- O6PbRuSc2 (space group #146), (0001) biaxial strain, ε∥ = +2%, ε⊥ = 0: r2SCAN+rVV10 (remark: doubtful: the gap is so narrow that the bands may be crossed or inverted) calculated Eg 0.1 eV
- CoCuRu2 (space group #166): HSE06 (remark: doubtful) cell volume per atom 13 Å^3/atom
- HgMgO2 (space group #166): rev-vdW-DF2 cell volume per atom 14 Å^3/atom
- TiTa2V3N6 (space group P3m1): PET-OMat-S (machine-learned potential) ΔHf -1.2 eV/atom